First-principles data

According to DFT-HSE06, a neutral Sn-on-Fe antisite (Sn_{Fe}) in monoclinic Sc2FeSiSn (C2/m) (30-atom cell, from the pure elements) (remark: doubtful: it includes the strain energy of another functional's geometry) has a formation energy E_f of 1.21 eV.

At the DFT-PBEsol level, a neutral Cu-on-La antisite (Cu_{La}) in tetragonal BaLa4FeCu4O13 (P4/m) (46-atom cell, from the pure elements) shows a formation energy E_f of 8.61 eV.

At the PET-OMat-S (machine-learned potential) level, a neutral P vacancy defect (Vac_{P}) (site 3 of 3) in orthorhombic In7NP6 (Imm2) (28-atom cell, from the pure elements) shows a formation energy E_f of 1.83 eV.

According to r2SCAN+D3(BJ), a neutral Br vacancy defect (Vac_{Br}) (site 1 of 2) in tetragonal ordered AgBr0.75I0.25 (I-42m) (32-atom cell, from the pure elements) (remark: doubtful: it includes the strain energy of another functional's geometry) has a formation energy E_f of 2.99 eV.

According to DFT (LDA), a neutral C vacancy defect (Vac_{C}) in rhombohedral Y2SnC (R-3m) (28-atom cell, from the pure elements) (remark: doubtful: it includes the strain energy of another functional's geometry) has a formation energy E_f of 0.86 eV.

At the r2SCAN+SOC level, a neutral Si vacancy (site 6 of 7) in Ti3VGeSi7 (P2) (36-atom cell, from the pure elements) (remark: doubtful: it includes the strain energy of another functional's geometry) shows a formation energy E_f of 2.06 eV.

According to DFT-HSE06, a neutral Zr vacancy defect (Vac_{Zr}) in hexagonal ScZrSi (P-62m) (27-atom cell, from the pure elements) (remark: doubtful: it includes the strain energy of another functional's geometry) has a formation energy E_f of 2.90 eV.

At the DFT-HSE06 level, a neutral Se-on-S antisite (Se_{S}) (site 2 of 2) in a sheet of Sb2SSeTe (20-atom cell, from the pure elements) (remark: doubtful: it includes the strain energy of another functional's geometry) shows a formation energy E_f of -0.07 eV.